DFT results

Compound; System; Method; Remark; Lower limit on the imaginary-mode frequency νi at the saddle point [1/cm]
Ge(111) surface with each topmost Ge atom bonded to one H atom; etch step (*Ge)GeHCl2 + H2O(g) → *GeH + GeHCl2(OH)(g) (H2O breaking the last Ge-Ge back bond), simulation cell of 1.25 nm²; r²SCAN+rVV10; so low a frequency is only rough; 169